DFT results

crystal; space group; functional; result
TlAgInCl6; C2; r2SCAN+rVV10; "modulus of the indium nuclear quadrupole coupling e²Qq/h 73.8 MHz; frequency of the uppermost In NQR line 11.7 MHz"
Ca2Pt7AlAs3; #119; r²SCAN; "modulus of the aluminum nuclear quadrupole coupling e²Qq/h 1.04 MHz; frequency of the uppermost Al NQR line 0.313 MHz"
scheelite-type ScVO4; I41/a; r²SCAN; "modulus of the vanadium nuclear quadrupole coupling e²Qq/h 8.37 MHz; frequency of the uppermost V NQR line 1.79 MHz; Vzz(O) 3.18 ×10²¹ V/m²; asymmetry parameter of the electric field gradient at O 0.73; modulus of the oxygen nuclear quadrupole coupling e²Qq/h 1.97 MHz; frequency of the uppermost O NQR line 0.545 MHz"
BaBiAlS4; #11; r2SCAN+rVV10; "modulus of the bismuth nuclear quadrupole coupling e²Qq/h 247 MHz; frequency of the uppermost Bi NQR line 39.4 MHz; Vzz(Al) -0.68 ×10²¹ V/m²; asymmetry parameter of the electric field gradient at Al 0.45; modulus of the aluminum nuclear quadrupole coupling e²Qq/h 2.40 MHz; frequency of the uppermost Al NQR line 0.695 MHz"
ScNiRu2Ga4; #166; r²SCAN; "modulus of the nickel nuclear quadrupole coupling e²Qq/h 5.98 MHz; frequency of the uppermost Ni NQR line 2.99 MHz; Vzz(Ru) 0.78 ×10²¹ V/m²; asymmetry parameter of the electric field gradient at Ru 0.00; modulus of the ruthenium nuclear quadrupole coupling e²Qq/h 8.64 MHz; frequency of the uppermost Ru NQR line 2.59 MHz"
NiTi2O5; #63; r2SCAN+U; "modulus of the titanium nuclear quadrupole coupling e²Qq/h 9.62 MHz; frequency of the uppermost Ti NQR line 2.03 MHz"
NbRuRhPd; Pmmm; r²SCAN; "modulus of the palladium nuclear quadrupole coupling e²Qq/h 34.5 MHz; frequency of the uppermost Pd NQR line 9.65 MHz"
NaGaUCl6; #163; r2SCAN+U; "modulus of the gallium nuclear quadrupole coupling e²Qq/h 0.538 MHz; frequency of the uppermost Ga NQR line 0.269 MHz; Vzz(Cl) 4.35 ×10²¹ V/m²; asymmetry parameter of the electric field gradient at Cl 0.76; modulus of the chlorine nuclear quadrupole coupling e²Qq/h 8.60 MHz; frequency of the uppermost Cl NQR line 4.70 MHz"
Ca2LaPd9; #166; r²SCAN; "modulus of the lanthanum nuclear quadrupole coupling e²Qq/h 57.2 MHz; frequency of the uppermost La NQR line 12.3 MHz"
La8CoIn2; C2/m; r²SCAN; "modulus of the indium nuclear quadrupole coupling e²Qq/h 99.5 MHz; frequency of the uppermost In NQR line 15.4 MHz"
ZrMn6Ge5Sb; P-6m2; r²SCAN; "modulus of the manganese nuclear quadrupole coupling e²Qq/h 33.8 MHz; frequency of the uppermost Mn NQR line 10.0 MHz; Vzz(Sb) -23.8 ×10²¹ V/m²; asymmetry parameter of the electric field gradient at Sb 0.00; modulus of the antimony nuclear quadrupole coupling e²Qq/h 313 MHz; frequency of the uppermost Sb NQR line 93.8 MHz"
Rb2Zn3GeP4; C222; r²SCAN; "modulus of the germanium nuclear quadrupole coupling e²Qq/h 9.92 MHz; frequency of the uppermost Ge NQR line 1.65 MHz; Vzz(P) 6.00 ×10²¹ V/m²; asymmetry parameter of the electric field gradient at P 0.01"